Calculated properties

cubic zinc-blende GaN with 25% of the cations substituted by Zn and 25% by Ti (zero pressure, one Ga24Zn12Ti12N48 SQS) was studied in HSE06 on r2SCAN+rVV10 geometries (remark: not checked against measurements), where its relative energy with respect to the wurtzite phase equals 29.4 meV per formula unit.